Relaxed structures from a DFT study of these cases:
- N on O's site near the interface of amorphous Al2O3 on amorphous InGaZnO4
- N on O's site with added H near the interface of amorphous Al2O3 on amorphous InGaZnO4

They can include metastable forms and reference structures, such as a clean host or a free molecule. Learned potentials proposed many of the starting structures, and made any amorphous part.

A periodic cell (Al52Ga20HIn20NO157Zn20, charge +6), relaxed in HSE06:
271
Lattice="11 0 0 0 11 0 0 0 25.6374" pbc="T T T"
Ga 8.288 3.747 0.277
O 7.554 9.464 0.284
O 0.246 9.89 0.257
In 2.59 3.964 0.417
Zn 6.878 0.243 0.554
Zn 3.49 0.604 0.614
O 5.652 7.238 0.698
Ga 5.707 5.345 1.012
In 10.891 6.117 0.979
In 3.534 7.454 1.083
In 9.393 9.072 1.067
O 5.858 3.235 1.155
O 8.975 5.289 1.157
O 1.367 7.655 1.239
O 3.851 5.338 1.39
Zn 10.992 2.859 1.542
O 9.084 2.649 1.58
O 3.33 9.893 1.584
O 0.404 0.942 1.735
O 2.988 2.232 1.662
Zn 1.47 9.635 1.788
O 0.951 4.492 2.064
O 5.919 0.306 2.353
Ga 5.874 2.122 2.531
O 9.771 7.503 2.554
O 8.89 10.457 2.635
O 6.428 5.616 2.812
Zn 8.471 5.914 2.949
Ga 10.438 0.272 3.117
O 4.185 7.691 3.116
In 4.375 9.853 3.325
Zn 8.88 2.882 3.433
Ga 2.883 2.099 3.451
O 0.532 9.699 3.537
Ga 1.599 4.867 3.679
O 4.64 2.756 3.817
Zn 4.992 4.723 3.76
O 7.19 2.15 3.872
Ga 10.864 7.955 3.947
In 7.407 10.908 4.109
In 6.005 7.302 4.236
O 3.129 0.457 4.28
O 1.002 6.497 4.35
O 6.081 9.34 4.322
O 9.516 4.411 4.42
O 10.168 1.411 4.533
O 1.679 3.132 4.473
O 3.257 5.211 4.525
Zn 2.919 7.192 4.493
O 7.933 6.848 4.896
Zn 1.681 10.321 5.035
O 3.008 8.949 5.251
Ga 5.861 2.567 5.362
Zn 10.837 3.202 5.409
O 6.188 4.354 5.463
O 6.19 0.819 5.76
O 10.587 8.184 5.756
O 8.486 10.237 5.834
In 8.232 4.98 5.939
Zn 4.141 0.531 5.982
O 4.946 6.848 6.046
In 2.931 4.105 6.301
O 4.14 2.412 6.483
In 8.619 8.16 6.515
In 9.916 0.591 6.626
Zn 0.315 6.242 6.611
O 0.779 10.626 6.697
O 0.945 4.362 6.848
O 9.762 2.698 7.018
In 3.915 8.304 7.028
O 9.442 6.223 7.239
Zn 5.652 5.474 7.307
Ga 0.503 8.911 7.285
O 4.663 10.264 7.257
O 1.671 7.483 7.482
In 6.797 10.73 7.505
O 7.063 8.648 7.734
O 7.394 4.501 7.807
O 4.056 4.479 8.008
O 8.604 0.5 8.281
Ga 4.485 2.665 8.445
O 6.141 1.866 8.514
In 8.11 2.64 8.533
O 10.153 8.908 8.509
In 0.182 3.406 8.662
O 3.469 1.133 9.012
Zn 8.576 5.606 8.958
O 3.528 8.729 9.023
O 5.739 6.377 9.099
Ga 4.219 10.438 9.096
O 0.086 1.333 9.151
Zn 2.133 7.351 9.428
O 9.443 3.963 9.668
In 6.537 8.211 9.678
O 5.99 10.367 9.673
Zn 1.765 0.929 9.82
O 1.627 4.018 10.018
Ga 4.731 5.277 10.14
Ga 10.01 7.985 10.105
In 9.6 0.257 10.216
O 8.354 7.078 10.222
O 4.56 3.42 10.307
O 0.474 6.939 10.43
Zn 6.181 1.271 10.464
O 8.056 1.742 10.521
O 3.285 6.399 10.666
O 1.552 9.97 10.681
Ga 2.914 3.213 11.141
O 9.67 9.419 11.249
O 3.563 10.188 11.287
N 2.434 9.758 11.507
O 2.214 1.598 11.626
O 5.788 8.448 11.648
In 9.108 3.023 11.72
In 1.102 5.373 11.688
O 5.536 5.757 11.914
Ga 4.421 7.245 11.911
Zn 7.584 6.387 12.045
O 10.167 1.024 12.121
O 5.509 1.063 12.247
O 0.012 3.58 12.379
Zn 5.656 10.182 12.423
O 8.262 4.688 12.531
O 2.796 4.353 12.562
Ga 0.729 1.772 12.662
Ga 9.775 9.079 13.07
O 8.306 7.882 13.206
O 3.419 7.658 13.332
Zn 4.45 4.734 13.417
O 0.468 8.356 13.541
Ga 2.175 9.05 13.46
O 0.243 5.704 13.602
H 2.546 0.44 13.654
Ga 6.144 1.955 13.692
O 8.008 2.183 13.738
O 1.754 10.921 13.846
O 5.995 3.758 13.982
Al 7.791 4.144 14.135
Al 10.96 4.052 14.218
O 6.432 10.139 14.226
O 0.511 2.254 14.409
Ga 7.132 8.47 14.445
O 9.513 10.036 14.626
Al 0.474 6.988 14.732
In 9.418 1.135 14.947
O 9.364 3.863 15.027
O 7.448 5.699 15.053
O 3.096 9.256 15.114
O 4.159 5.737 15.207
Al 3.695 7.554 15.284
O 5.684 7.637 15.347
O 5.405 1.469 15.362
O 2.004 6.793 15.52
O 3.104 3.413 15.697
O 0.787 4.315 15.849
O 10.126 7.314 15.823
Al 2.051 10.481 15.792
Al 6.233 10.973 15.799
Al 5.816 5.762 15.857
Al 2.5 5.079 15.976
Al 1.373 2.567 16.073
Al 8.552 6.519 16.234
O 8.012 8.367 16.208
Al 9.827 9.093 16.218
O 7.885 0.346 16.318
O 2.28 1.095 16.281
O 0.499 9.771 16.317
Al 4.608 2.787 16.37
O 10.493 1.939 16.637
Al 9.622 3.532 16.825
O 5.712 4.179 16.761
O 5.486 9.795 16.854
Al 6.379 8.232 17.061
O 8.857 5.135 17.288
O 3.944 7.699 17.297
O 7.967 2.834 17.363
O 6.716 6.435 17.393
O 2.709 10.225 17.621
Al 7.18 4.362 17.731
O 2.482 5.278 17.753
Al 7.869 1.173 17.884
O 4.305 2.003 17.902
Al 4.139 9.352 17.895
O 1.538 2.669 18.017
Al 0.965 9.656 18.049
Al 2.639 1.165 18.141
Al 2.7 6.909 18.339
O 10.095 9.162 18.35
O 10.311 3.569 18.537
O 1.341 8.02 18.506
Al 1.169 4.364 18.647
O 6.434 0.545 18.663
Al 10.873 1.835 18.653
O 0.868 0.256 18.798
O 9.307 0.864 18.821
O 0.119 5.798 18.846
O 6.714 8.518 18.773
Al 9.457 5.111 19.218
Al 7.196 6.817 19.249
Al 10.695 7.476 19.226
O 8.943 6.907 19.27
O 7.41 4.835 19.404
Al 5.098 1.569 19.472
Al 9.44 10.311 19.626
O 4.508 9.389 19.651
O 3.336 0.945 19.847
Al 6.337 10.007 19.84
O 3.413 6.781 19.943
O 1.885 4.284 20.326
O 0.463 1.942 20.42
O 5.907 6.451 20.415
O 5.96 2.858 20.451
O 7.972 10.188 20.507
Al 0.948 0.22 20.697
Al 6.106 4.675 20.84
Al 4.795 7.816 20.774
O 2.07 9.804 20.838
O 5.541 0.412 20.894
O 9.733 4.798 20.934
Al 3.736 10.551 20.937
O 0.098 7.528 20.951
O 10.45 10.325 21.018
Al 2.921 5.524 21.08
Al 1.287 3.038 21.451
O 6.144 8.858 21.48
O 4.347 4.625 21.671
Al 6.583 1.715 21.808
Al 0.018 5.842 21.802
Al 1.645 8.205 21.757
O 3.565 8.229 22.044
Al 7.565 9.659 22.143
O 8.25 2.383 22.238
O 1.77 6.31 22.155
O 7.168 4.889 22.326
Al 8.861 4.233 22.382
O 0.938 0.49 22.507
O 2.651 2.485 22.509
O 0.369 3.983 22.586
O 3.826 10.968 22.742
Al 10.579 10.244 22.828
Al 4.117 3.382 22.905
O 6.981 0.146 23.02
O 9.037 9.105 22.976
O 5.587 2.42 23.122
O 9.764 5.977 23.093
Al 2.411 0.865 23.277
O 0.74 8.876 23.265
Al 6.568 5.803 23.716
O 5.015 6.492 23.712
Al 9.248 7.498 23.743
Al 4.107 7.944 23.671
Al 5.316 10.868 23.699
Al 8.675 1.721 23.839
O 9.966 0.526 24.181
O 9.3 3.556 24.214
O 7.565 7.205 24.219
Al 0.091 3.897 24.276
O 5.322 9.176 24.269
O 4.066 3.499 24.679
O 2.785 8.052 24.823
O 2.097 0.506 24.934
Al 5.708 2.657 24.995
Al 1.015 8.419 24.988
O 6.704 4.657 25.113
O 1.005 5.114 25.145
O 5.166 0.838 25.215
O 7.486 1.974 25.162
O 10.253 7.675 25.222
Al 6.51 8.245 25.202
O 0.578 2.554 25.309
Al 0.397 0.721 25.458

A periodic cell (Al52Ga20HIn20NO157Zn20, charge +5, net moment 1 μB), relaxed in HSE06:
271
Lattice="11 0 0 0 11 0 0 0 25.6374" pbc="T T T"
Ga 8.285 3.751 0.288
O 7.557 9.464 0.279
O 0.245 9.893 0.255
In 2.582 3.96 0.422
Zn 6.874 0.24 0.566
Zn 3.485 0.603 0.625
O 5.658 7.234 0.694
Ga 5.699 5.342 1.03
In 10.898 6.12 0.989
In 3.539 7.466 1.081
In 9.393 9.068 1.076
O 5.854 3.227 1.167
O 8.98 5.295 1.157
O 1.368 7.664 1.201
O 3.84 5.349 1.373
O 9.069 2.659 1.598
Zn 10.978 2.855 1.552
O 3.32 9.893 1.598
O 0.392 0.939 1.736
O 2.982 2.229 1.676
Zn 1.458 9.628 1.8
O 0.96 4.476 2.056
O 5.911 0.299 2.354
Ga 5.878 2.114 2.549
O 9.772 7.505 2.563
O 8.882 10.463 2.627
O 6.435 5.609 2.823
Zn 8.488 5.902 2.963
Ga 10.432 0.268 3.125
O 4.215 7.696 3.108
In 4.38 9.856 3.338
Ga 2.886 2.103 3.47
Zn 8.881 2.857 3.466
O 0.521 9.695 3.553
Ga 1.634 4.88 3.66
O 4.646 2.744 3.831
Zn 5.033 4.712 3.825
O 7.188 2.115 3.896
Ga 10.863 7.938 3.974
In 7.417 10.89 4.139
O 1.081 6.548 4.205
O 3.124 0.457 4.29
In 6.029 7.301 4.254
O 6.084 9.336 4.334
O 9.513 4.416 4.42
O 10.16 1.431 4.519
O 1.68 3.151 4.484
O 3.28 5.208 4.537
Zn 2.945 7.202 4.485
O 7.96 6.862 4.915
Zn 1.697 10.292 5.038
O 3.062 8.953 5.262
Ga 5.85 2.533 5.398
Zn 10.853 3.239 5.425
O 6.204 4.32 5.474
O 6.175 0.779 5.791
O 10.641 8.107 5.798
O 8.553 10.206 5.802
In 8.252 5.007 5.949
Zn 4.093 0.522 6.027
O 4.979 6.811 6.056
In 2.927 4.123 6.322
O 4.12 2.407 6.487
In 9.909 0.593 6.617
In 8.643 8.183 6.593
O 0.78 10.648 6.684
O 0.95 4.415 6.885
Zn 0.326 6.281 6.878
O 9.829 2.681 7.035
In 4.006 8.313 7.04
Zn 5.656 5.42 7.335
O 9.418 6.234 7.307
Ga 0.506 8.954 7.305
O 4.564 10.307 7.353
O 1.737 7.608 7.592
In 6.731 10.757 7.594
O 6.982 8.658 7.705
O 7.42 4.456 7.776
O 4.049 4.452 8.029
O 8.593 0.505 8.27
O 6.131 1.876 8.508
Ga 4.443 2.623 8.471
In 8.119 2.629 8.53
O 10.089 8.876 8.453
In 0.198 3.353 8.703
Zn 8.493 5.598 9.005
O 3.448 1.111 9.073
O 3.993 8.515 9.107
O 0.089 1.293 9.221
O 5.859 6.209 9.162
Ga 4.22 10.396 9.264
Zn 2.198 7.552 9.556
In 6.372 8.183 9.643
O 9.439 3.96 9.664
O 6.048 10.406 9.717
Zn 1.743 0.724 9.902
O 1.648 3.977 10.018
Ga 9.993 7.974 10.086
Ga 4.714 5.233 10.185
O 8.319 7.113 10.213
In 9.568 0.268 10.252
O 4.553 3.374 10.329
O 0.46 6.92 10.386
O 1.735 9.724 10.39
Zn 6.162 1.323 10.486
O 8.048 1.764 10.524
O 3.258 6.366 10.699
Ga 2.901 3.127 11.144
O 9.72 9.424 11.232
O 3.691 10.212 11.248
N 2.56 9.567 11.414
In 1.156 5.378 11.647
O 2.17 1.541 11.653
In 9.09 3.065 11.712
O 5.816 8.395 11.696
O 5.499 5.729 11.945
Ga 4.404 7.234 11.935
Zn 7.548 6.432 12.012
O 10.1 1.029 12.188
O 5.506 1.1 12.26
O 10.996 3.592 12.36
Zn 5.547 10.189 12.384
O 8.226 4.723 12.516
O 2.786 4.283 12.561
Ga 0.686 1.775 12.659
Ga 9.787 9.081 13.052
O 8.322 7.886 13.209
O 3.379 7.607 13.349
Ga 2.19 9.085 13.335
Zn 4.418 4.718 13.423
O 0.481 8.376 13.516
H 2.475 0.454 13.552
O 0.311 5.713 13.579
Ga 6.134 1.977 13.701
O 7.995 2.226 13.75
O 1.712 10.926 13.823
O 5.979 3.776 14.013
Al 7.779 4.167 14.123
Al 10.972 4.077 14.198
O 6.399 10.148 14.195
O 0.508 2.283 14.403
Ga 7.107 8.484 14.401
O 9.507 10.047 14.604
Al 0.502 7.015 14.698
In 9.417 1.146 14.905
O 9.37 3.92 15.005
O 3.093 9.277 15.05
O 7.432 5.71 15.051
O 4.139 5.744 15.214
Al 3.668 7.569 15.254
O 5.676 7.645 15.332
O 5.396 1.478 15.367
O 1.991 6.81 15.556
O 3.093 3.422 15.702
Al 2.035 10.49 15.725
Al 5.797 5.772 15.849
O 10.133 7.325 15.777
Al 6.224 10.976 15.771
O 0.775 4.326 15.858
Al 2.49 5.092 15.982
Al 1.367 2.577 16.06
Al 8.567 6.528 16.185
O 8.011 8.367 16.184
Al 9.821 9.099 16.174
O 7.876 0.36 16.291
O 2.257 1.095 16.266
O 0.491 9.777 16.296
Al 4.603 2.799 16.364
O 10.478 1.952 16.618
Al 9.629 3.56 16.798
O 5.699 4.191 16.766
O 5.49 9.804 16.844
Al 6.38 8.237 17.039
O 7.969 2.86 17.341
O 8.86 5.166 17.276
O 3.937 7.713 17.286
O 6.693 6.441 17.395
O 2.705 10.232 17.599
Al 7.18 4.389 17.711
O 2.479 5.281 17.76
Al 7.868 1.192 17.853
O 4.295 2.008 17.894
Al 4.136 9.363 17.875
O 1.53 2.671 18.01
Al 0.963 9.664 18.02
Al 2.631 1.161 18.12
Al 2.695 6.921 18.324
O 10.095 9.168 18.349
O 10.309 3.584 18.522
O 1.339 8.033 18.503
Al 10.867 1.844 18.633
Al 1.16 4.37 18.64
O 6.439 0.565 18.654
O 0.861 0.257 18.787
O 9.301 0.875 18.803
O 0.116 5.811 18.85
O 6.717 8.531 18.757
Al 9.451 5.123 19.21
Al 7.192 6.829 19.233
Al 10.691 7.493 19.222
O 8.938 6.918 19.283
O 7.413 4.841 19.393
Al 5.094 1.579 19.459
O 4.507 9.399 19.637
Al 9.44 10.324 19.612
O 3.329 0.95 19.836
Al 6.338 10.019 19.82
O 3.409 6.788 19.933
O 1.877 4.287 20.324
O 0.456 1.947 20.409
O 5.955 2.866 20.45
O 5.906 6.458 20.405
O 7.97 10.199 20.497
Al 0.947 0.225 20.684
Al 6.109 4.683 20.831
Al 4.792 7.824 20.757
O 2.071 9.811 20.839
O 5.537 0.42 20.882
O 9.732 4.801 20.927
O 0.098 7.538 20.949
Al 3.737 10.561 20.926
O 10.445 10.335 21.011
Al 2.918 5.528 21.068
Al 1.279 3.039 21.446
O 6.142 8.865 21.466
O 4.343 4.631 21.667
Al 6.578 1.721 21.804
Al 0.015 5.85 21.79
Al 1.646 8.211 21.753
O 3.567 8.228 22.036
O 1.767 6.311 22.148
Al 7.562 9.665 22.129
O 8.247 2.388 22.238
O 7.167 4.892 22.324
Al 8.864 4.237 22.379
O 0.938 0.497 22.499
O 2.649 2.491 22.506
O 0.356 3.976 22.586
O 3.827 10.972 22.738
Al 10.578 10.249 22.821
Al 4.115 3.388 22.905
O 6.976 0.15 23.01
O 9.032 9.109 22.968
O 5.585 2.425 23.123
O 9.763 5.983 23.084
Al 2.41 0.869 23.273
O 0.739 8.881 23.264
Al 6.568 5.798 23.721
O 5.017 6.49 23.707
Al 9.248 7.503 23.741
Al 4.113 7.944 23.662
Al 5.316 10.869 23.698
Al 8.671 1.727 23.84
O 9.965 0.531 24.175
O 9.293 3.561 24.218
O 7.566 7.201 24.217
Al 0.085 3.898 24.278
O 5.33 9.175 24.261
O 4.059 3.494 24.681
O 2.795 8.066 24.814
O 2.097 0.516 24.932
Al 5.704 2.656 25.002
Al 1.019 8.42 24.99
O 6.697 4.653 25.122
O 1 5.116 25.141
O 5.161 0.835 25.216
O 7.483 1.972 25.165
O 10.248 7.678 25.221
Al 6.514 8.243 25.2
O 0.567 2.555 25.314
Al 0.395 0.721 25.462

A periodic cell (Al52Ga20HIn20NO157Zn20, charge +4), relaxed in HSE06:
271
Lattice="11 0 0 0 11 0 0 0 25.6374" pbc="T T T"
O 0.248 9.912 0.242
Ga 8.281 3.755 0.301
O 7.548 9.48 0.286
In 2.565 3.966 0.44
Zn 6.848 0.249 0.591
Zn 3.474 0.631 0.65
O 5.665 7.242 0.714
Ga 5.674 5.332 1.025
In 10.902 6.143 1.003
In 3.533 7.484 1.094
In 9.397 9.095 1.06
O 5.816 3.225 1.161
O 8.978 5.305 1.16
O 1.367 7.693 1.159
O 3.823 5.366 1.359
O 9.056 2.679 1.625
Zn 10.969 2.875 1.575
O 3.334 9.921 1.622
O 0.359 0.953 1.731
O 2.947 2.248 1.712
Zn 1.468 9.643 1.787
O 0.948 4.496 2.089
O 5.903 0.326 2.383
O 9.775 7.525 2.516
Ga 5.862 2.15 2.572
O 8.887 10.443 2.666
O 6.405 5.573 2.809
Zn 8.479 5.93 2.939
Ga 10.447 0.256 3.145
O 4.186 7.702 3.121
In 4.341 9.864 3.401
Ga 2.849 2.154 3.515
Zn 8.916 2.84 3.511
O 0.574 9.719 3.542
Ga 1.576 4.935 3.719
O 4.621 2.783 3.848
O 7.184 2.158 3.897
Zn 4.978 4.759 3.895
Ga 10.847 7.968 3.945
O 1.138 6.67 4.082
In 6.064 7.301 4.121
In 7.387 10.929 4.139
O 3.088 0.501 4.323
O 6.08 9.331 4.361
O 1.634 3.196 4.536
O 9.58 4.364 4.492
O 10.145 1.388 4.551
O 3.224 5.23 4.632
Zn 2.971 7.234 4.616
O 7.989 6.84 4.831
Zn 1.73 10.252 5.085
O 3.209 9.013 5.321
Ga 5.829 2.576 5.41
O 6.21 4.348 5.472
Zn 10.868 3.225 5.553
O 10.479 8.3 5.68
O 6.119 0.823 5.762
In 8.294 5.041 5.946
O 5.065 6.768 5.942
O 8.394 10.268 5.897
Zn 4.039 0.607 6.058
In 2.855 4.195 6.445
O 4.087 2.48 6.538
In 9.93 0.479 6.635
In 8.594 8.179 6.583
O 0.797 10.566 6.724
In 4.58 8.465 6.923
O 9.937 2.522 7.131
O 0.916 4.34 7.12
Ga 0.447 8.817 7.208
Zn 5.677 5.373 7.298
O 9.348 6.266 7.375
O 4.611 10.463 7.403
O 1.612 7.485 7.595
O 6.812 8.635 7.579
In 6.781 10.828 7.58
O 7.45 4.37 7.723
Zn 0.255 6.068 7.906
O 4.073 4.489 8.099
O 8.646 0.473 8.343
O 10 8.835 8.369
O 6.151 1.889 8.514
Ga 4.436 2.614 8.519
In 8.164 2.587 8.531
In 0.243 3.097 8.833
Zn 8.354 5.565 9.033
O 4.199 8.501 8.993
O 5.921 6.162 9.122
O 3.46 1.11 9.176
Ga 4.306 10.401 9.321
Zn 2.352 7.673 9.381
O 0.193 1.116 9.502
O 9.448 3.93 9.643
In 6.373 8.18 9.642
O 6.166 10.416 9.7
O 1.707 3.857 10.028
O 0.246 6.613 10.008
Ga 9.936 7.925 10.001
Zn 1.857 0.409 10.148
Ga 4.656 5.253 10.118
O 8.242 7.138 10.193
In 9.539 0.236 10.379
O 4.588 3.372 10.35
O 1.922 9.37 10.434
Zn 6.177 1.349 10.486
O 8.073 1.762 10.569
O 3.13 6.349 10.572
Ga 2.958 3.04 11.186
O 9.799 9.344 11.21
O 3.771 10.287 11.245
N 2.916 9.199 11.432
In 1.202 5.347 11.521
In 9.015 3.169 11.699
O 5.814 8.407 11.696
O 2.176 1.499 11.764
O 5.358 5.856 11.848
Ga 4.202 7.425 11.784
Zn 7.353 6.508 11.996
O 5.515 1.16 12.251
O 10.936 3.574 12.301
O 10.036 0.937 12.403
Zn 5.531 10.23 12.36
O 2.787 4.271 12.532
O 8.136 4.815 12.482
Ga 0.629 1.787 12.64
Ga 9.807 9.034 13.045
O 8.303 7.885 13.194
Ga 2.248 9.068 13.289
Zn 4.392 4.886 13.357
O 3.354 7.469 13.388
H 2.385 0.451 13.47
O 0.399 5.699 13.494
O 0.512 8.355 13.468
Ga 6.085 2.069 13.687
O 7.954 2.313 13.742
O 1.682 10.878 13.814
O 5.931 3.867 13.984
Al 7.754 4.218 14.098
Al 0.001 4.097 14.158
O 6.385 10.154 14.171
O 0.587 2.359 14.364
Ga 7.091 8.492 14.383
Al 0.55 6.997 14.636
O 9.498 10.006 14.59
In 9.4 1.122 14.787
O 9.382 4.006 14.946
O 3.123 9.268 15.026
O 7.415 5.723 15.058
Al 3.664 7.55 15.239
O 5.38 1.505 15.343
O 4.127 5.735 15.258
O 5.679 7.644 15.333
O 1.98 6.811 15.59
O 3.069 3.423 15.725
O 10.159 7.309 15.697
Al 2.033 10.48 15.671
Al 6.209 10.993 15.733
O 0.749 4.347 15.87
Al 5.785 5.767 15.861
Al 1.365 2.579 16.033
Al 2.481 5.094 15.998
Al 8.611 6.517 16.119
Al 9.84 9.072 16.132
O 7.862 0.387 16.233
O 2.235 1.08 16.249
O 8.032 8.336 16.179
O 0.503 9.752 16.279
Al 4.59 2.809 16.357
O 10.461 1.957 16.537
Al 9.652 3.583 16.737
O 5.702 4.178 16.767
O 5.508 9.813 16.832
Al 6.393 8.23 17.026
O 7.988 2.882 17.304
O 8.869 5.19 17.258
O 3.941 7.717 17.289
O 6.652 6.429 17.417
O 2.711 10.232 17.591
Al 7.191 4.404 17.692
Al 7.88 1.209 17.798
O 2.479 5.278 17.777
O 4.288 1.997 17.879
Al 4.146 9.368 17.853
O 1.518 2.66 17.996
Al 0.972 9.658 18
Al 2.625 1.149 18.096
Al 2.699 6.926 18.316
O 10.104 9.16 18.349
O 10.309 3.585 18.489
O 1.342 8.033 18.509
O 6.459 0.587 18.637
Al 10.867 1.845 18.606
Al 1.151 4.367 18.63
O 6.73 8.54 18.745
O 0.858 0.252 18.774
O 9.305 0.873 18.761
O 0.113 5.812 18.856
Al 9.448 5.122 19.198
Al 7.191 6.83 19.216
Al 10.688 7.498 19.221
O 8.937 6.917 19.296
Al 5.097 1.584 19.44
O 7.423 4.832 19.385
O 4.515 9.406 19.624
Al 9.446 10.331 19.592
O 3.325 0.954 19.826
Al 6.348 10.031 19.797
O 3.412 6.791 19.93
O 1.868 4.286 20.321
O 0.45 1.948 20.395
O 5.947 2.873 20.448
O 5.913 6.461 20.399
O 7.976 10.215 20.486
Al 0.952 0.229 20.669
Al 4.797 7.83 20.744
Al 6.114 4.688 20.823
O 2.078 9.814 20.838
O 5.538 0.426 20.865
O 9.736 4.791 20.918
O 0.098 7.545 20.949
Al 3.743 10.569 20.912
O 10.446 10.346 21.001
Al 2.916 5.528 21.057
Al 1.268 3.037 21.442
O 6.147 8.871 21.456
O 4.342 4.639 21.668
Al 1.651 8.214 21.747
Al 6.57 1.728 21.799
Al 0.013 5.854 21.776
O 3.575 8.224 22.032
O 1.766 6.31 22.141
Al 7.562 9.676 22.116
O 8.24 2.396 22.241
O 7.168 4.899 22.323
Al 8.866 4.243 22.374
O 0.943 0.504 22.49
O 2.646 2.496 22.498
O 0.348 3.971 22.591
O 3.831 10.978 22.732
Al 10.581 10.259 22.811
Al 4.107 3.397 22.905
O 6.968 0.159 23.002
O 9.03 9.119 22.96
O 5.578 2.432 23.124
O 9.759 5.989 23.071
Al 2.413 0.875 23.27
O 0.744 8.89 23.257
Al 6.574 5.801 23.725
O 5.024 6.493 23.723
Al 9.25 7.511 23.733
Al 4.121 7.948 23.659
Al 5.314 10.872 23.702
Al 8.664 1.738 23.844
O 9.964 0.546 24.168
O 9.284 3.571 24.224
O 7.571 7.205 24.223
Al 0.077 3.91 24.285
O 5.339 9.177 24.258
O 4.042 3.495 24.683
O 2.809 8.088 24.809
O 2.098 0.544 24.936
Al 5.692 2.657 25.003
Al 1.025 8.429 24.985
O 6.694 4.654 25.126
O 5.151 0.837 25.22
O 7.476 1.977 25.172
O 0.99 5.127 25.151
O 10.247 7.692 25.208
Al 6.515 8.246 25.208
O 0.557 2.574 25.328
Al 0.391 0.741 25.466
